Computed values

| formula | case | method | remark | average distance from Te to its bonded neighbors [Å] | CN_eff(Te) | average distance from Ti to its bonded neighbors [Å] | CN_eff(Ti) |
|---|---|---|---|---|---|---|---|
| anatase TiO<sub>2</sub> with 4 Ti replaced by Te in a supercell of 8 formula units | single quasirandom supercell with P1 symmetry at zero stress | r2SCAN+rVV10 | not checked against measurements; the anatase cell is partly reconstructed; functionals give different forms of the anatase cell | 1.930 | 3.3 | 1.916 | 5.1 |